Calculated properties

We ran r2SCAN+U on MgV4O9 [P4/n] and found that its 298 K rms displacement ⟨u_c²⟩^(1/2) of magnesium atoms is 0.098 angstrom, its Mg RMS displacement ⊥ c at 298 K is 0.113 angstrom, its 298 K rms displacement ⟨u_c²⟩^(1/2) of vanadium atoms is 0.079 angstrom, its V RMS displacement ⊥ c at 298 K is 0.066 angstrom, its 298 K rms displacement ⟨u_c²⟩^(1/2) of oxygen atoms is 0.092 angstrom and its O RMS displacement ⊥ c at 298 K is 0.100 angstrom. When FeTh2Se5 [C2/c, No. 15] is calculated with DFT (r2SCAN), the rms displacement of Se along the a axis at 298 K is 0.090 angstrom, the square root of the b-axis mean-square displacement of Se at 298 K is 0.098 angstrom and the 298 K rms displacement ⟨u_c²⟩^(1/2) of selenium atoms is 0.094 angstrom. We ran DFT (r2SCAN) on PtSe [P42/mmc, No. 131] and found that its 298 K rms displacement ⟨u_c²⟩^(1/2) of platinum atoms is 0.070 angstrom, its Pt RMS displacement ⊥ c at 298 K is 0.090 angstrom, its 298 K rms displacement ⟨u_c²⟩^(1/2) of selenium atoms is 0.068 angstrom and its Se RMS displacement ⊥ c at 298 K is 0.085 angstrom. We ran r2SCAN+rVV10 on Hg2GeO4 [Fddd, No. 70] and found that its rms displacement of O along the a axis at 298 K is 0.130 angstrom, its square root of the b-axis mean-square displacement of O at 298 K is 0.121 angstrom and its 298 K rms displacement ⟨u_c²⟩^(1/2) of oxygen atoms is 0.101 angstrom. When Cu3VSeS3 [R3m, No. 160] is calculated with DFT (r2SCAN), the 298 K rms displacement ⟨u_c²⟩^(1/2) of copper atoms is 0.111 angstrom, the Cu RMS displacement ⊥ c at 298 K is 0.113 angstrom, the 298 K rms displacement ⟨u_c²⟩^(1/2) of vanadium atoms is 0.077 angstrom, the V RMS displacement ⊥ c at 298 K is 0.079 angstrom, the 298 K rms displacement ⟨u_c²⟩^(1/2) of selenium atoms is 0.086 angstrom and the Se RMS displacement ⊥ c at 298 K is 0.101 angstrom. We ran DFT (r2SCAN) on Li2ZnSiO4 [P21/c] and found that its rms displacement of Si along the a axis at 298 K is 0.066 angstrom, its square root of the b-axis mean-square displacement of Si at 298 K is 0.066 angstrom, its 298 K rms displacement ⟨u_c²⟩^(1/2) of silicon atoms is 0.070 angstrom, its rms displacement of O along the a axis at 298 K is 0.086 angstrom, its square root of the b-axis mean-square displacement of O at 298 K is 0.082 angstrom and its 298 K rms displacement ⟨u_c²⟩^(1/2) of oxygen atoms is 0.086 angstrom. When FeN2 (iron dinitride) [Pnnm, No. 58] is calculated with DFT (r2SCAN), the rms displacement of Fe along the a axis at 298 K is 0.048 angstrom, the square root of the b-axis mean-square displacement of Fe at 298 K is 0.050 angstrom, the 298 K rms displacement ⟨u_c²⟩^(1/2) of iron atoms is 0.057 angstrom, the rms displacement of N along the a axis at 298 K is 0.054 angstrom, the square root of the b-axis mean-square displacement of N at 298 K is 0.057 angstrom and the 298 K rms displacement ⟨u_c²⟩^(1/2) of nitrogen atoms is 0.065 angstrom. When TaSe3 (tantalum triselenide) [P21/m, No. 11] is calculated with r2SCAN+rVV10, the rms displacement of Ta along the a axis at 298 K is 0.078 angstrom, the square root of the b-axis mean-square displacement of Ta at 298 K is 0.073 angstrom, the 298 K rms displacement ⟨u_c²⟩^(1/2) of tantalum atoms is 0.077 angstrom, the rms displacement of Se along the a axis at 298 K is 0.087 angstrom, the square root of the b-axis mean-square displacement of Se at 298 K is 0.081 angstrom and the 298 K rms displacement ⟨u_c²⟩^(1/2) of selenium atoms is 0.087 angstrom. We ran DFT (r2SCAN) on ZnBe3O4 [I-42m] and found that its 298 K rms displacement ⟨u_c²⟩^(1/2) of zinc atoms is 0.069 angstrom, its Zn RMS displacement ⊥ c at 298 K is 0.064 angstrom, its 298 K rms displacement ⟨u_c²⟩^(1/2) of beryllium atoms is 0.069 angstrom, its Be RMS displacement ⊥ c at 298 K is 0.069 angstrom, its 298 K rms displacement ⟨u_c²⟩^(1/2) of oxygen atoms is 0.063 angstrom and its O RMS displacement ⊥ c at 298 K is 0.061 angstrom. When Li3Zn2SbO6 [C2/m, No. 12] is calculated with DFT (r2SCAN), the rms displacement of Li along the a axis at 298 K is 0.171 angstrom, the square root of the b-axis mean-square displacement of Li at 298 K is 0.147 angstrom, the 298 K rms displacement ⟨u_c²⟩^(1/2) of lithium atoms is 0.141 angstrom, the rms displacement of Zn along the a axis at 298 K is 0.070 angstrom, the square root of the b-axis mean-square displacement of Zn at 298 K is 0.069 angstrom and the 298 K rms displacement ⟨u_c²⟩^(1/2) of zinc atoms is 0.100 angstrom. We ran r2SCAN+U on Sr4Mn3O10 [Cmce, No. 64] and found that its rms displacement of Sr along the a axis at 298 K is 0.082 angstrom, its square root of the b-axis mean-square displacement of Sr at 298 K is 0.071 angstrom, its 298 K rms displacement ⟨u_c²⟩^(1/2) of strontium atoms is 0.104 angstrom, its rms displacement of Mn along the a axis at 298 K is 0.060 angstrom, its square root of the b-axis mean-square displacement of Mn at 298 K is 0.063 angstrom and its 298 K rms displacement ⟨u_c²⟩^(1/2) of manganese atoms is 0.059 angstrom. We ran r2SCAN+rVV10 on SrCuInSe3 [P21/m, No. 11] and found that its rms displacement of Sr along the a axis at 298 K is 0.113 angstrom, its square root of the b-axis mean-square displacement of Sr at 298 K is 0.095 angstrom, its 298 K rms displacement ⟨u_c²⟩^(1/2) of strontium atoms is 0.108 angstrom, its rms displacement of Cu along the a axis at 298 K is 0.141 angstrom, its square root of the b-axis mean-square displacement of Cu at 298 K is 0.117 angstrom and its 298 K rms displacement ⟨u_c²⟩^(1/2) of copper atoms is 0.114 angstrom. We ran DFT (r2SCAN) on Co2Al5 [P63/mmc] and found that its 298 K rms displacement ⟨u_c²⟩^(1/2) of cobalt atoms is 0.060 angstrom, its Co RMS displacement ⊥ c at 298 K is 0.064 angstrom, its 298 K rms displacement ⟨u_c²⟩^(1/2) of aluminum atoms is 0.078 angstrom and its Al RMS displacement ⊥ c at 298 K is 0.073 angstrom. When Ca3Ni2O7 [Cmc21, No. 36] is calculated with r2SCAN+U, the rms displacement of Ca along the a axis at 298 K is 0.073 angstrom, the square root of the b-axis mean-square displacement of Ca at 298 K is 0.089 angstrom, the 298 K rms displacement ⟨u_c²⟩^(1/2) of calcium atoms is 0.089 angstrom, the rms displacement of Ni along the a axis at 298 K is 0.059 angstrom, the square root of the b-axis mean-square displacement of Ni at 298 K is 0.061 angstrom and the 298 K rms displacement ⟨u_c²⟩^(1/2) of nickel atoms is 0.059 angstrom. We ran r2SCAN+rVV10 on BiOF [Pnma] and found that its rms displacement of F along the a axis at 298 K is 0.128 angstrom, its square root of the b-axis mean-square displacement of F at 298 K is 0.134 angstrom and its 298 K rms displacement ⟨u_c²⟩^(1/2) of fluorine atoms is 0.128 angstrom. When Mg3HgO4 [Pmn21] is calculated with DFT (r2SCAN), the rms displacement of Mg along the a axis at 298 K is 0.082 angstrom, the square root of the b-axis mean-square displacement of Mg at 298 K is 0.082 angstrom, the 298 K rms displacement ⟨u_c²⟩^(1/2) of magnesium atoms is 0.087 angstrom, the rms displacement of Hg along the a axis at 298 K is 0.105 angstrom, the square root of the b-axis mean-square displacement of Hg at 298 K is 0.107 angstrom and the 298 K rms displacement ⟨u_c²⟩^(1/2) of mercury atoms is 0.103 angstrom. When Sr3Fe2O5 [Immm] is calculated with r2SCAN+U, the rms displacement of Sr along the a axis at 298 K is 0.076 angstrom, the square root of the b-axis mean-square displacement of Sr at 298 K is 0.079 angstrom, the 298 K rms displacement ⟨u_c²⟩^(1/2) of strontium atoms is 0.073 angstrom, the rms displacement of Fe along the a axis at 298 K is 0.082 angstrom, the square root of the b-axis mean-square displacement of Fe at 298 K is 0.063 angstrom and the 298 K rms displacement ⟨u_c²⟩^(1/2) of iron atoms is 0.067 angstrom. When Y5Ir3 [P4/ncc] is calculated with DFT (r2SCAN), the 298 K rms displacement ⟨u_c²⟩^(1/2) of yttrium atoms is 0.091 angstrom, the Y RMS displacement ⊥ c at 298 K is 0.093 angstrom, the 298 K rms displacement ⟨u_c²⟩^(1/2) of iridium atoms is 0.094 angstrom and the Ir RMS displacement ⊥ c at 298 K is 0.093 angstrom. When Y2Fe2Si2C [C2/m] is calculated with DFT (r2SCAN), the rms displacement of Y along the a axis at 298 K is 0.068 angstrom, the square root of the b-axis mean-square displacement of Y at 298 K is 0.067 angstrom, the 298 K rms displacement ⟨u_c²⟩^(1/2) of yttrium atoms is 0.066 angstrom, the rms displacement of Fe along the a axis at 298 K is 0.062 angstrom, the square root of the b-axis mean-square displacement of Fe at 298 K is 0.061 angstrom and the 298 K rms displacement ⟨u_c²⟩^(1/2) of iron atoms is 0.069 angstrom. When ScHBrCl [P63mc, No. 186] is calculated with r2SCAN+rVV10, the 298 K rms displacement ⟨u_c²⟩^(1/2) of chlorine atoms is 0.105 angstrom and the Cl RMS displacement ⊥ c at 298 K is 0.100 angstrom. We ran DFT (r2SCAN) on La2SiO4(CO3) [P-1, No. 2] and found that its rms displacement of La along the a axis at 298 K is 0.076 angstrom, its square root of the b-axis mean-square displacement of La at 298 K is 0.081 angstrom, its 298 K rms displacement ⟨u_c²⟩^(1/2) of lanthanum atoms is 0.073 angstrom, its rms displacement of Si along the a axis at 298 K is 0.067 angstrom, its square root of the b-axis mean-square displacement of Si at 298 K is 0.068 angstrom and its 298 K rms displacement ⟨u_c²⟩^(1/2) of silicon atoms is 0.069 angstrom. When monoclinic neodymium phosphate is calculated with DFT (r2SCAN), the rms displacement of O along the a axis at 298 K is 0.083 angstrom, the square root of the b-axis mean-square displacement of O at 298 K is 0.089 angstrom and the 298 K rms displacement ⟨u_c²⟩^(1/2) of oxygen atoms is 0.086 angstrom. We ran DFT (r2SCAN) on Sr3Al2P4 [C2/c, No. 15] and found that its rms displacement of Sr along the a axis at 298 K is 0.098 angstrom, its square root of the b-axis mean-square displacement of Sr at 298 K is 0.093 angstrom, its 298 K rms displacement ⟨u_c²⟩^(1/2) of strontium atoms is 0.120 angstrom, its rms displacement of Al along the a axis at 298 K is 0.087 angstrom, its square root of the b-axis mean-square displacement of Al at 298 K is 0.082 angstrom and its 298 K rms displacement ⟨u_c²⟩^(1/2) of aluminum atoms is 0.090 angstrom. When BaGaAsO [P63mc, No. 186] is calculated with DFT (r2SCAN), the 298 K rms displacement ⟨u_c²⟩^(1/2) of oxygen atoms is 0.093 angstrom and the O RMS displacement ⊥ c at 298 K is 0.107 angstrom.